{"compound": "β-molybdenum disilicide", "space_group": "P6₂22", "method": "PBEsol+DMFT", "largest screened d-shell local moment in the paramagnetic phase [μ_B]": 0.054, "maximum instantaneous local moment of a d shell [μ_B]": 1.677}
{"compound": "cubic Ag₃VTe₄", "space_group": "P4̄3m", "system": "ε_biax = +1% in the (110) plane", "method": "HISS", "calculated minimum direct band gap [eV]": 1.560, "total energy per atom referenced to zero strain [meV/atom]": 0.613, "mean biaxial stress (tension positive) [GPa]": 0.279}